Calculated properties

[LDA] (010) Co3Si surface in Cmcm, slab thickness = 3.7 Å: D(E) averaged from about 0.2 eV below to about 0.2 eV above E_F = 1.675 states/eV per atom, spin polarization P close to the Fermi level = -64.83 %, highest spin moment of any atom = 1.669 μB
[PET-OMat-S (machine-learned potential)] MoMn2Al in Fm-3m: heat of formation = -0.2 eV per atom
[r²SCAN] Ti3AlC in R-3m, bromine substitutional on carbon, 1 out of 7: substitution energy = 5.1 eV
[LDA] Zr3Ti3CoS2 in P-62m: heat of formation = -1.0 eV per atom
[optB88-vdW] (110) CaZnSn surface in F-43m, slab thickness = 9.3 Å (remark: doubtful: it includes the strain energy of another functional's geometry): surface energy γ = 0.9 J m⁻²
[LDA] TaNO in C2/m, Ge substituting for Ta (next to 3 N and 3 O), 1 in 12: net spin magnetisation per cell = 1 μB, highest spin moment of any atom = 0.551 μB
[r2SCAN+SOC] (110) MgLaAgIn surface in F-43m, slab thickness = 12.9 Å: work function = 3.5 eV
[HSE06+D3(BJ)] Bi5SbSe2Te7 in P1, Br substituting for Se (next to 6 Bi), 1 in 4: theoretical highest occupied to lowest unoccupied eigenvalue gap = 0.000 eV